cubic AgAuZnAl (F4̄3m) by DFT (r2SCAN) → CIELAB lightness 85, redness (a*) 0.00, b* 0.00, C*ab 0.00
orthorhombic V₂Ru₃Pt₃ (Pmmm) by DFT (r2SCAN) → ratio of absorption cross-section to particle volume for a small sphere suspended in water at wavelengths of 400 to 700 nm 6.3 μm²/μm³, ratio of absorption cross-section to particle volume for a small sphere suspended in water at wavelengths of 700 to 1350 nm 2.2 μm²/μm³
MnNiCuIn (F-43m) by DFT (r2SCAN) → stiffness coefficient c11 149 GPa, stiffness coefficient c12 117 GPa, stiffness coefficient c44 83.5 GPa
monoclinic CaZn(SO₄)₂ (C2/m) by DFT (r2SCAN) → hole effective mass along b 1.7 m_e, hole mass along an axis tilted 17° from [101̄] 2.5 m_e, valence-band hole effective mass at an angle of 23° to the reciprocal axis c* 11 m_e